Within RPBE on rescaled r²SCAN geometries, a free-standing (111) nanofilm (thickness 1.82 nm) of Nb (Im-3m, cubic) (19-atomic-layer-thick film) (remark: functionals differ widely on its moments) is found to have a DOS at E_F of 1.59 states/(eV atom).

Within collision-limit rate theory on r²SCAN-D4//ωB97X-D3(BJ), the gas-phase reaction HfF4 + CH3SH → Hf(CH3S)F3 + HF (remark: the same calculation in ωB97M-V missed its lab check on rates; no saddle was found, and the real rate may be far lower) is found to have an upper limit to log₁₀ k at 100 °C (high-pressure limit, k in cm³ molecule⁻¹ s⁻¹) of -23.0, an upper limit to log₁₀ k at 200 °C (high-pressure limit, k in cm³ molecule⁻¹ s⁻¹) of -20.2, an upper limit to log₁₀ k at 300 °C (high-pressure limit, k in cm³ molecule⁻¹ s⁻¹) of -18.3 and an upper limit to log₁₀ k at 400 °C (high-pressure limit, k in cm³ molecule⁻¹ s⁻¹) of -17.0.

Within r²SCAN, an O atom (bonded to 3 Zn; 1.62 Å from the defect) at interstitial H (charge -1; as a hydroxyl; nearest metals Zn at 2.5 Å, Zn at 2.5 Å, Zn at 2.5 Å, Zn at 2.6 Å and Zn at 3.1 Å) in amorphous ternary oxide containing indium and zinc in a mole ratio of 1 to 5 (remark: not checked against measurements; a learned potential made the glass; it may ionize in a larger cell; metals trap two of the electrons, and in HSE06 such forms are almost never as stable as charge +1; without the cell's charged background, about 0.2 eV higher per unit of positive charge; with the core hole its sign may differ) is found to have an O 1s BE shift (initial state only) vs. mean O BE of the defect-free film of -0.56 eV and an initial-state ΔBE(O 1s) vs. the same atom without the defect of 0.12 eV.

Within PBEsol, anatase-type TiO2 doped with 1 Ti-site Gd and 1 O-site F per 16 formula units (most stable configuration found, fully relaxed, Pm symmetry, ideal anatase axes, a ≤ b) (remark: not checked against measurements; functionals give different space groups; includes local shifts around the defects) is found to have a mean polar displacement Δ_Ti along a of 0.000 angstrom, an average polar displacement of Ti along b of 0.010 angstrom and a site-averaged Ti polar displacement δ_c of 0.022 angstrom.

Within RPBE on rescaled r²SCAN geometries, a free-standing (111) nanofilm (thickness 1.85 nm) of TiAl (P4/mmm, tetragonal) (slab of 8 atomic layers, T = 300 K, current in the [11-2] direction, Miller indices based on the 4-atom cell) (remark: not checked against measurements; a lower magnetic state may have been missed; functionals differ widely on its moments) is found to have a ballistic electrical conductance per unit transverse length of 11.3 G₀/nm, a Sharvin conductance per unit cross section G_Sh/A of 0.469 ×10¹⁵ S/m², a ballistic G/A as a fraction of the bulk value of 0.588, a σ/σ_bulk in the constant relaxation time approximation with τ = τ_bulk of 0.394 and a majority-spin fraction of the ballistic conductance of 56 %.

One impact of a neutral 5 eV Cl atom on bare TiN(100) slab (incidence along the surface normal, lateral distance 1.08 Å to an N at the top and 1.12 Å to a Ti 0.2 Å below the top, slab temperature 0 K) was studied in r²SCAN molecular dynamics (remark: one trajectory, not a mean), where its largest depth attained by Cl along the inward normal from the uppermost host atom (negative above it) equals -1.24 angstrom, its minimum projectile–N distance along the trajectory equals 2.19 angstrom, its minimum projectile–Ti distance along the trajectory equals 1.80 angstrom, its peak recoil kinetic energy of any single Ti atom in the slab equals 2.65 eV and its peak recoil kinetic energy of any single N atom in the slab equals 0.54 eV.

HCOOH* → COOH* + H* on acac-precovered Ru(10-15) (1.8 acac/nm²) (1.69 nm² cell, acac: acetylacetonate) was studied in rev-vdW-DF2 (remark: the saddle is mainly another motion than the bond's breaking), where its C-H bond length in the transition state (breaking bond) equals 1.14 angstrom, its magnitude of the imaginary vibrational wavenumber at the saddle point, slab kept rigid equals 207 cm⁻¹, its transition-state net Bader charge of the adsorbate equals -0.39 e and its ZPE correction to E_a,fwd equals -0.05 eV.

Si2H6(ads) → 2 SiH3(ads) on Mo(110) with 3.6 preadsorbed Br atoms per nm² (cell cross-section 1.12 nm^2) was studied in optB88-vdW//rev-vdW-DF2 (remark: the same calculation in rev-vdW-DF2 missed its lab check on clean surfaces' barriers; an adsorbed state may be short-lived; the barrier may be far too high, as the path may not begin at the reactant's lowest pose; only an estimate, as no saddle converged), where its E_a of the reverse step, with the products adsorbed apart as the reference equals 0.70 eV.

Within r²SCAN, an O atom (bonded to 3 In and 1 Zn; 3.96 Å from the defect) at interstitial H (charge +1; as a hydroxyl; nearest metals Zn at 2.4 Å, In at 2.5 Å, Zn at 2.7 Å, In at 2.7 Å and Ga at 3.0 Å) in amorphous indium gallium zinc oxide with an atomic ratio of In:Ga:Zn = 2:1:3 (remark: not checked against measurements; a learned potential made the glass; includes a lasting rearrangement of the glass; without the cell's charged background, about 0.2 eV higher per unit of positive charge; with the core hole its sign may differ) is found to have an O 1s BE shift (initial state only) vs. mean O BE of the defect-free film of -0.45 eV and an initial-state ΔBE(O 1s) vs. the same atom without the defect of 0.28 eV.

The recoil ejection of SiCl2 from the surface of pristine Si(100) in the p(2×2) buckled-dimer reconstruction after an uptake of 8.5 Cl atoms nm⁻² (1.18 nm² cell, 0 K, initial velocity along the outward normal given to the whole SiCl2 unit, which is anchored by 2 Si-Si bonds and whose Si sits 3.57 Å below the top atom) was studied in RPBE on r²SCAN geometries (remark: the same calculation in r2SCAN missed its lab check on differences between elements' cohesive energies), where its energy required to fully detach neutral SiCl2 without re-optimisation of either fragment equals 2.54 eV.

a substitutional fluorine impurity (F_O) in amorphous In-Ga-Zn-O of composition In:Ga:Zn = 2:3:1 (O site with bonds of 1.91 Å to Ga, 1.95 and 1.98 Å to Zn and 2.20 Å to In before substitution) was studied in HSE06 (remark: a learned potential made the glass; not checked against measurements; one site in one model; a lower form of another sort isn't counted), where its Fermi level, counted upwards from the conduction band minimum, at which the ion takes two electrons and parts into a neutral O vacancy and a distant ion (charge +1) equals 0.21 eV.

Within PBEsol ΔSCF on r²SCAN+rVV10 geometries, a C atom (bonded to 2 H, O and C) of intact adsorbed EtOH on pristine Pt(111) (surface concentration Γ = 0.94 nm⁻²) (remark: not checked against measurements) is found to have a core-level C 1s binding-energy shift (relative to C bonded to 2 H, O and C in gaseous EtOH, after adding the adsorbate-free surface's work function) of -0.88 eV.

Within rev-vdW-DF2 with HSE06 band edges, Cu_i in Si2CN4 (Aea2, orthorhombic) (atoms exchanged with reservoirs of the pure elements) (remark: a lower state may be missing; not checked against measurements) is found to have a defect formation energy E^f for a mid-gap Fermi level of 2.11 eV and a most stable charge state with the Fermi level at midgap of 1 e.

an As vacancy with added NH near the interface of Al2O3 on As-terminated In0.5Ga0.5As(001) (1.1 Å into the In0.5Ga0.5As from its upper (001) interface with Al2O3, arsenic-terminated (interface 1)) was studied in HISS (remark: one site in one model; includes a wider rearrangement of the stack; not checked against measurements), where its E_b (positive if bound) relative to an isolated NH radical at fixed charge 0 equals 4.49 eV and its E_b (positive if bound) relative to an isolated NH radical at fixed charge -1 equals 5.20 eV.

Within r²SCAN+rVV10, Be-doped rock-salt MgO (4 Be replacing Mg in 16 formula units) (one quasi-random cell, (001) film clamped to the lattice of VN, space group P1, pseudocubic axes a ≤ b) (remark: not checked against measurements; the film keeps a shear from its dopants' order) is found to have a unit-cell dimension a of 4.082 angstrom, a lattice constant b of 4.090 angstrom and a unit-cell dimension c of 4.222 angstrom.

The reaction O-H* + WF6 → O-WF5* + HF (first ligand exchange) on hydroxylated (111) surface of bixbyite-type In2O3, bearing 3.4 bridging OH groups per square nanometre (periodic surface cell, 1.78 nm²) was studied in r²SCAN+rVV10 (remark: other bonds change too), where its ZPE(TS) − ZPE(adsorbed state) equals -0.08 eV, its zero-point vibrational energy (ZPVE) correction to the TS energy, relative to the separated reactants equals 0.00 eV, its zero-point energy correction to the adsorption energy before reaction equals 0.09 eV and its zero-point energy correction to the reaction energy from the separated reactants to the separated products equals -0.04 eV.

A C atom (bonded to N and 3 C; C-N 1.44 Å, C-C 1.53 to 1.54 Å) of intact adsorbed Mo(NtBu)2(NMe2)2 on a-Al2O3 (7.2 OH/nm²) (surface concentration Γ = 0.45 nm⁻²) was studied in HSE06 ΔSCF on r²SCAN+rVV10 geometries (remark: its lab check passed, but had no case like this; one small patch, and a learned potential made the glass; the surface is metastable, as it has a lower form; at best metastable, as a reacted form is lower; a bond of the surface opens), where its E_B(C 1s) (adsorbate-free surface E_vac = 0, calibrated to one experimental line) equals 291.88 eV.

The band of the skeletal bend at Si bonded to three C and three W (mixed with the W-C stretch of CH3 bonded to Si and W; symmetric W-Si stretch of Si bonded to three C and three W; one mode per cell) at the reacting site after the step SiMe3(NMe2) → SiMe3* + NMe2* on bare W(110) surface (supercell cross-section 1.1 nm²) was studied in PBEsol (remark: such values missed their lab check in r2SCAN+rVV10; the product may have lower forms), where its ν̃_harm equals 329 cm⁻¹.

An O atom (neighbours Ga at 1.98 Å (which has 5 O), In at 2.15 Å (6 O), In at 2.17 Å (6 O), In at 2.25 Å (5 O); 2.03 Å from the defect) at an O vacancy holding one H (charge +1; as H on metal; the missing O was bonded to 2 In and 2 Ga; nearest metals Ga at 1.6 Å, In at 2.2 Å, In at 2.3 Å, Ga at 2.6 Å and Ga at 3.6 Å) in amorphous ternary oxide containing indium and gallium in a mole ratio of 1 to 1 was studied in r²SCAN (remark: not checked against measurements; a learned potential made the glass; without the cell's charged background, about 0.2 eV higher per unit of positive charge; with the core hole its sign may differ), where its O 1s BE shift (initial state only) vs. mean O BE of the defect-free film equals 0.24 eV and its initial-state ΔBE(O 1s) vs. the same atom without the defect equals 0.78 eV.

Ta-site S impurity at the edge dislocation (b = 1/2⟨111⟩) in Ta (Im-3m, cubic) (slip vector 1/2⟨111⟩ on (110), line sense along ⟨112⟩, one defect per 8.0 Å of dislocation length) was studied in RPBE on PBEsol geometries (remark: the same calculation in r2SCAN missed its lab check), where its binding energy to the dislocation (positive = attractive) equals 1.49 eV.

Within r²SCAN+rVV10//rev-vdW-DF2, Al(N(CH3)2)3 adsorbed on Al/Ni-terminated NiAl(110) precovered with 6.1 Cl per nm² (cell cross-section 1.64 nm^2) (remark: the same calculation in rev-vdW-DF2 missed its lab check on clean surfaces; the search may have missed a lower arrangement of the layer) is found to have an energy of adsorption (negative = exothermic) of -2.57 eV and a shift in adsorption energy vs. the clean surface (positive if weaker) of 0.19 eV.

Within PBEsol at r²SCAN's lattice, the (Ca_Ga + F_i) complex in α-GaN (charge -2, Cs symmetry, local vibrational mode: the 2nd highest of 8 found about its light atoms, mostly of atoms other than the defect's F) (remark: further local modes may be missing) is found to have a ν_harm of 770 cm⁻¹.

Interstitial P in Ni3Si (Pm-3m) (most stable site, P taken from PH3 with release of H2) was studied in RPBE on rescaled r²SCAN geometries (remark: not checked against measurements; the small cell strains the interstitial, raising its energy), where its dissolution energy neglecting zero-point vibrations equals 2.59 eV and its energy of dissolution (r2SCAN ZPVE included) equals 2.44 eV.

The (Al_La + V_La) complex in hexagonal La2O3 (P-3m1, trigonal) (charge -3, C1 but nearly Cs symmetry, local vibrational mode: the 4th highest of 4, mainly a stretch of O-Al) was studied in r²SCAN (remark: its lab check passed, but had no case like this), where its harmonic isotopic shift on replacing ¹⁶O with ¹⁸O at a site 1.82 Å from the defect's Al equals -15.2 cm⁻¹.

Within binary-encounter-Bethe (BEB) theory on G0W0 levels//ωB97X-D3(BJ), gaseous SiH(CF3) (name: hydrido(trifluoromethyl)silicon) (remark: not checked against measurements) is found to have an electron impact energy at maximum σ_ion of 92 eV.

Within HSE06, the (Nb_Hf + O_i) complex in monoclinic HfO2 (lowest formation energy configuration for each q) (remark: not checked against measurements) is found to have a relaxation volume of the defect with charge -2, electron chemical potential at the VBM of 0.8 Å³ and a charge-state -2 relaxation volume, Fermi level pinned to the conduction band edge of 0.7 Å³.

Within RPBE on r²SCAN geometries, Zn_i in V2N (P-31m, trigonal) (remark: not checked against measurements) is found to have an E_sol(Zn) vs. bulk Zn of 5.16 eV.

Interstitial C in monoclinic ZrO2 (P21/c) was studied in DD-RSH-CAM (remark: a lower state may be missing; this method missed its lab check), where its (2+/2-) level relative to the valence band maximum equals 4.35 eV and its (2+/2-) level's depth below the conduction band minimum equals 1.98 eV.

Within r²SCAN, the (Hf_Al + V_La) complex in rhombohedral LaAlO3 (q = -2) (remark: such values missed their lab check) is found to have an initial-state O 1s BE shift vs. pristine bulk (2-atom average, 3.3 Å from defect center, 3rd highest value of 3 site types there) of -0.45 eV, an initial-state O 1s core-level shift (ΔBE) from pristine bulk for one atom in the shell 3.3 Å from the defect center, ranked 2nd of the shell's 3 site classes by decreasing value of -0.33 eV, an O 1s binding energy shift from the defect-free crystal in the initial-state approximation, for one atom 3.3 Å from the defect centre (highest value of 3 site types at this distance) of 0.04 eV, an initial-state O 1s core-level binding energy shift relative to the pristine crystal for an atom 3.4 Å from the defect center of 0.02 eV, an initial-state O 1s core-level binding energy shift relative to the pristine crystal for an atom 4.1 Å from the defect center of -0.56 eV and an initial-state O 1s core-level binding energy shift relative to the pristine crystal for an atom 4.2 Å from the defect center of -0.40 eV.

InAlP2(P-4m2):Te_P 1.56%, 3.4×10²⁰ cm⁻³ (ordered alloy, periodically repeated neutral dopants, lattice constants fixed at the undoped r2SCAN values, no SOC) was studied in r²SCAN (remark: not checked against measurements), where its number of free electrons donated by each dopant atom equals 1.

An O atom (neighbours Zn at 1.97 Å (which has 4 O), In at 2.02 Å (5 O), Zn at 2.04 Å (5 O); 3.74 Å from the defect) at an O vacancy (charge 0; the missing O was bonded to 1 In and 3 Zn; nearest metals Zn at 1.9 Å, In at 2.2 Å, Zn at 2.3 Å, Zn at 2.3 Å and In at 3.3 Å) in amorphous ternary oxide containing indium and zinc in a mole ratio of 2 to 1 (1 eV broadening applied, energy calibrant: measured ZnO peak) was studied in r²SCAN with half a core hole (remark: such values missed their lab check; a learned potential made the glass; includes a lasting rearrangement of the glass), where its O K-edge absorption onset at a cross section of 0.25 Mb equals 530.76 eV, its O K-edge absorption centroid position in the 528–548 eV window equals 538.35 eV, its position of the 1st of 3 absorption peaks at the O K edge equals 532.6 eV, its O K-edge XAS peak position (peak 2 of 3) equals 535.0 eV and its position of the 3rd of 3 oxygen K-edge X-ray absorption peaks equals 541.0 eV.

Within r²SCAN+rVV10, a bilayer of GaSe-type GaInSe2 (Se-Ga-In-Se from the bottom) on GaSe-type GaInSe2 (Se-In-Ga-Se from the bottom) in AbbA BaaB stacking (stacking listed bottom to top, anions in uppercase) (remark: not checked against measurements) is found to have an interlayer separation measured between the facing planes of atoms of 3.272 angstrom and an interlayer breathing frequency ω_LB in the rigid-layer model of 24.0 cm⁻¹.